compound	symmetry	system	method	remark	result
cubic gallium arsenide	-	pair made of antisite As on the Ga sublattice and substitutional Be on the Ga site (As_Ga–Be_Ga), Q = 0, S = 1/2, point group ~Cs	r²SCAN on HSE06 geometries	-	net spin on all the As atoms 0.86 electrons; net spin on all the Be atoms 0.01 electrons; net spin on all the Ga atoms 0.13 electrons
rutile germanium dioxide	No. 136	pair made of substitutional As on the Ge site and substitutional Si on the Ge site (As_Ge–Si_Ge), q = 0, S = 1/2, approximately C_2v symmetry	HSE06	this charge is never the stable one	net spin on all the As atoms 0.28 electrons; net spin on all the Ge atoms 0.07 electrons; net spin on all the O atoms 0.64 electrons; net spin on all the Si atoms 0.01 electrons